Simulation summary

Compound, Symmetry, Method, Bulk modulus B_0 [GPa]
RbAgTe, P63/mmc, PET-OMat-S+D3(BJ) (machine-learned potential), 26